Simulation summary

Q: What does LDA give for monoclinic ordered Sn0.5Ge1.5SiN4 (Pm) ((001) in-plane biaxial strain of +1.5%, no out-of-plane cell relaxation)?
A: The CBM effective mass is 0.31 mₑ.

Q: What does r²SCAN give for La2O7Ti2 pyrochlore (+1% biaxial strain parallel to (001))?
A: The CBM effective mass is 0.95 mₑ.

Task: estimate the GGA-PBE result for GeSiO4 (P63).
Answer: CBM effective mass 0.55 mₑ

Q: What does GGA-PBE give for tetragonal Ca2O6SnZr (P4/mmm)?
A: The CBM effective mass is 0.33 mₑ.

Task: estimate the rSCAN result for monoclinic ordered MgGe0.5Si0.5N2 (Pc) (+1% axial strain in the [100] direction).
Answer: CBM effective mass 0.32 mₑ

Q: What does GGA-PBEsol give for tetragonal AgORb (P4/nmm) (lattice fixed to that of RbKO)?
A: The CBM effective mass is 0.53 mₑ.

Task: estimate the LDA+U result for tetragonal CdLi6O4 (P42/nmc) (lattice fixed to that of Li6ZnO4).
Answer: CBM effective mass 0.57 mₑ

Task: estimate the SCAN result for InGaAlN3 (P3m1).
Answer: CBM effective mass 0.29 mₑ

Q: What does TPSS give for monoclinic Ge2O6Sn (C2)?
A: The CBM effective mass is 0.42 mₑ.

Task: estimate the WC result for CuPt-ordered InGaP2 (R3m).
Answer: CBM effective mass 0.08 mₑ
Experimentally, InGaP2 (partially ordered, R3m) has an electron mass of 0.08 m_e (film, from linear shift of interface free-electron to acceptor line in GaAs/InGaP2 heterostructure, magneto-photoluminescence).

Task: estimate the r2SCAN+rVV10 result for rhombohedral AsBrMg2 (R3m).
Answer: CBM effective mass 0.18 mₑ

Q: What does mBJ+SOC give for orthorhombic ordered Cd0.75Hg0.25S0.5Se0.5 (Pmm2) (+0.75% biaxial strain parallel to (100))?
A: The CBM effective mass is 0.18 mₑ.

Task: estimate the r²SCAN result for cubic ordered Cd0.5Zn0.5In2O4 (F-43m).
Answer: CBM effective mass 0.20 mₑ

Task: estimate the GGA-PBE result for hexagonal MgO3Zn2 (P63mc) (+2% biaxial strain parallel to (10-10)) (remark: doubtful: the differences between the cells may be largely numerical noise or rounding).
Answer: CBM effective mass 0.21 mₑ

Q: What does LDA give for monoclinic ordered AlP0.875As0.125 (Cm)?
A: The CBM effective mass is 0.31 mₑ.

Q: What does r2SCAN+rVV10 give for PbSnS2 (P3m1)?
A: The CBM effective mass is 0.54 mₑ.

Q: What does GGA-PBE give for trigonal Cu2GaO4Sc (P-3m1)?
A: The CBM effective mass is 0.46 mₑ.

Q: What does GGA-PBEsol give for Na5InSe2S2 (P21)?
A: The CBM effective mass is 0.23 mₑ.

Q: What does LAK give for rhombohedral GeS4Sb2 (R3m)?
A: The CBM effective mass is 0.28 mₑ.

Task: estimate the LDA result for Sc2Ge2Te5 (P-3m1).
Answer: CBM effective mass 0.45 mₑ

Task: estimate the GGA-PBE result for orthorhombic Ba3HfO9Ti2 (Pmm2) (-1.2% biaxial strain parallel to (100)).
Answer: CBM effective mass 0.84 mₑ

Task: estimate the GGA-PBE result for tetragonal O9SnSr3Ti2 (P4/mmm) (-1.2% axial strain in the [100] direction).
Answer: CBM effective mass 0.64 mₑ

Task: estimate the GGA-PBEsol result for tetragonal HfO6SnSr2 (I4/m).
Answer: CBM effective mass 0.38 mₑ

Task: estimate the GLLB-SC result for PI3 (R-3).
Answer: CBM effective mass 0.79 mₑ

Task: estimate the GLLB-SC result for orthorhombic ordered GeS0.5Se0.5 (Pmn21) (-0.5% biaxial strain parallel to (010)).
Answer: CBM effective mass 0.30 mₑ

Q: What does r2SCAN+rVV10 give for tetragonal CdGeO2 (P4mm) (pressurized to 1 GPa)?
A: The CBM effective mass is 0.46 mₑ.

Task: estimate the AM05 result for trigonal ordered Al0.25Ga0.75N (P3m1) (-0.75% axial strain in the [11-20] direction).
Answer: CBM effective mass 0.20 mₑ

Q: What does PBE+D3(BJ)+U give for trigonal ordered Mg0.25Cd0.25Zn0.5S (P3m1)?
A: The CBM effective mass is 0.20 mₑ.

Task: estimate the GGA-PBE result for orthorhombic CaS4Zn3 (Amm2).
Answer: CBM effective mass 0.21 mₑ

Task: estimate the GGA-PBE result for orthorhombic HfO6PbSnSr (Pmmm) (pressurized to 9 GPa).
Answer: CBM effective mass 0.51 mₑ

Task: estimate the LDA result for hexagonal MoSeTe (P-6m2).
Answer: CBM effective mass 0.70 mₑ

Q: What does GGA-PBEsol give for monoclinic ordered Ga0.25Al0.75N (Cm) (-1.5% biaxial strain parallel to (001))?
A: The CBM effective mass is 0.28 mₑ.